{"formula": "a (111) superlattice of perovskite CaTiO3 and CaZrO3", "case": "1 and 1 cation planes in turn, stress-free", "xc": "r²SCAN+rVV10", "remark": "not checked against measurements", "formation energy relative to 0.5 perovskite CaTiO3 + 0.5 perovskite CaZrO3 [meV per formula unit]": 65.0}